First-principles data

Formula  Case  Method  Bader charge of the reacting In atom at the transition state [e]  Bader charge of the reacting P atom at the transition state [e]  Bader charge of the reacting Si atom at the transition state [e]  Bader charge of the reacting N atom at the transition state [e]
bare InP(110)  reaction SiMe3(NMe2) → SiMe3* + NMe2* (dissociative adsorption), 1.47 nm² cell  r²SCAN+rVV10  1.05  -0.99  2.75  -1.28